Simulation summary

| Compound | Space group | System | Method | Remark | Principal ¹⁷O hyperfine value (smallest in size) [MHz] | Principal ¹⁷O hyperfine value (middle in size) [MHz] | Principal ¹⁷O hyperfine value (largest in size) [MHz] | Core-polarization part of the isotropic ¹⁷O hyperfine coupling [MHz] |
|---|---|---|---|---|---|---|---|---|
| low quartz (SiO₂) | - | Cu-for-Si substitution, charge 0, spin 3/2, about C2 symmetry, nucleus: O with 2 Si at 1.61 Å, 4.25 Å from the atom with the most spin, mean of 2 alike | HSE06 | - | -1.91 | -2.03 | -4.96 | 0.74 |
| alpha-Al₂O₃ | R3̄c, No. 167 | Cu interstitial, charge 0, spin 1/2, about C1 symmetry, nucleus: O with 4 Al at 1.89 to 2.03 Å and 1 Cu at 2.33 Å, 3.7 Å from the atom with the most spin | HSE06 | this charge is never the stable one | -22.3 | -22.3 | -27.1 | 0.67 |
| orthorhombic HfO₂ | Pca2₁, No. 29 | O monovacancy, charge +1, spin 1/2, on the O site with 3 Hf at a mean 2.10 Å, about C1 symmetry, nucleus: O with 3 Hf at 2.01 to 2.19 Å, 3.73 Å from the atom with the most spin | HSE06 | the electron may be partly the host's own | -6.01 | -6.19 | -12.8 | 1.49 |
| monoclinic InGaZnO₄ | P2/m, No. 10 | complex of a F-for-O substitution and a Li-for-Zn substitution, Ga and Zn ordered in rows, charge +2, spin 1, on the O site with 3 In and 1 Zn at a mean 2.12 Å, about C1 symmetry, nucleus: O with 2 Ga at 1.86 to 2.11 Å and 2 Zn at 2.04 to 2.05 Å, 2.65 Å from the atom with the most spin | HSE06 | - | 2.35 | 2.49 | -12.6 | 4.15 |